{"compound": "Tl₂BiCuCl₆", "space_group": "I4mm, #107", "method": "r2SCAN+rVV10 shifted to the HSE06 gap", "refractive index at 589 nm (across c)": 2.49, "refractive index at 589 nm (along c)": 2.47}
{"compound": "CsGaSiO₄", "space_group": "P6₃, #173", "method": "r2SCAN meta-GGA", "volume [Å³ per atom]": 16.5}